Simulation summary

- chalcopyrite ZnGeSb2 (space group I-42d): GW (G0W0 from HSE06) calculated band gap 0.67 eV
- C8H4Br6 (space group C2/c): HSE06 calculated band gap 4.01 eV